Q: What does hybrid DFT (HSE06) give for interstitial O near the interface of Al2O3 on cation-terminated In0.5Ga0.5As(001) (0.8 Å into the In0.5Ga0.5As from interface 2, the lower cation-terminated (001) face of In0.5Ga0.5As against Al2O3, bonded to 1 As + 1 In at charge 0, bonded to 1 Ga + 2 In at charge -2) (remark: one site in one model; shallow levels aren't counted)?
A: The stable charge state across the In0.5Ga0.5As band gap is 0.00 e.